First-principles data

## free-standing Hf$_{0.5}$Zr$_{0.5}$O$_2$ slab (parent phase: antipolar orthorhombic Pbca, orientation: (001), cation layers: 6), indexed on a 10.0 × 5.2 × 5.1 Å cell, Hf and Zr in alternate planes, bare, doped with 1 Ge for Hf per 53 Å² cell, dopants in the outermost cation layer
one-shot HSE06 on r²SCAN+rVV10 orbitals and geometries results
remark: the same calculation in r2SCAN+rVV10 missed its lab check
Ge segregation energy relative to the film center, negative when favorable: -1.526 eV per Ge